First-principles data

Calculations on Ru(0001) on top of ZrSiO₄(101) (zircon structure) with r²SCAN+rVV10 with HSE06 band edges yield an electron barrier of 2.97 eV. Calculations on CoAl(110) on top of MgO(001) (rock salt structure) with r²SCAN+rVV10 with HSE06 band edges yield an electron barrier of 3.89 eV. With r²SCAN+rVV10 with HSE06 band edges, we obtain for an YGe(001) (Cmcm) contact on MoS₂(0001) (R3m) (remark: this method failed a lab check: a barrier's change between two metals on one substrate) an electron barrier of 0.36 eV and a hole barrier of 1.05 eV. With r²SCAN+rVV10 with HSE06 band edges, we obtain for Ni(111) on top of Ta₃N₅(011) (pseudobrookite structure) an electron barrier of 0.19 eV. With r²SCAN with hybrid band edges, we obtain for amorphous Al2Si2O7 on InGaAs2 (remark: a learned potential made the glass; this method failed its lab check) an electron barrier of 4.324 eV and a hole barrier of 3.711 eV. Calculations on a Pt(111) (Fm-3m) contact on ScAl₃N₄(010) (Cm) [wurtzite (11-20)] with r²SCAN+rVV10 with HSE06 band edges (remark: this method failed a lab check: a barrier's change between two metals on one substrate) yield an electron barrier of 2.97 eV and a hole barrier of 2.07 eV. Calculations on 1L SnS₂ on an Ag(100) electrode with r²SCAN+rVV10 with HSE06 band edges (remark: this method failed a lab check: a barrier's change between two contacts, against spectra) yield an electron barrier of 0.142 eV and a hole barrier of 2.321 eV. Calculations on Ag(001) on top of La₂SiO₅(100) (X1 oxyorthosilicate structure) with r²SCAN+rVV10 with HSE06 band edges yield an electron barrier of 2.84 eV. With r²SCAN with HSE06 band edges, we obtain for Sc5Si3 on AlN(0001) (remark: this method failed its lab check) an electron barrier of 2.14 eV and a hole barrier of 3.47 eV. With r²SCAN+rVV10 with HSE06 band edges, we obtain for Nb(110) on GaN(10−10) (wurtzite structure) an electron barrier of 1.15 eV. When Nb on GaN is measured, the Schottky barrier for electrons is 0.63 eV (n-type, ideality factor 1.5). With r²SCAN with hybrid band edges, we obtain for an a-Si₀.₉Zn₀.₁O₁.₉/InGaP₂ gate stack (remark: a learned potential made the glass; this method failed its lab check) an electron barrier of 3.067 eV and a hole barrier of 4.094 eV. With r²SCAN with HSE06 band edges, we obtain for Pd3Pb on GaN(10-10) (remark: this method failed its lab check) an electron barrier of 1.69 eV and a hole barrier of 1.46 eV.